compound; symmetry; case; method; smaller of the electron and hole polar-phonon scattering rates [per ps]
rhombohedral Sc2CBr2; No. 166; level: amset-hse06, length: 12, thickness: 3, oxide: 0.7, gates: 2, supply: 0.6, off: -8; HSE06; 40.2